First-principles data

Crystal & Space group & Method & Remark & Result \\
\hline
TlSeCl & P1 & r2SCAN+rVV10 & - & mean atomic volume 29.0 Å3/atom \\
cesium metatantalate & R3m & DFT (r2SCAN) & without LO-TO splitting & highest Γ-point phonon frequency 605 cm⁻¹ \\
Zr2MoAl & Fm-3m & PET-OMAD & - & thermal pressure coefficient at 300 K from a machine-learning potential 3.22 MPa/K \\
Na$_2$O$_6$TeTh & R$\bar{3}$ & DFT (r2SCAN) & - & ρ$_{calc}$ 6.10 g/cm³; cohesive energy E$_c$ 5.05 eV per atom \\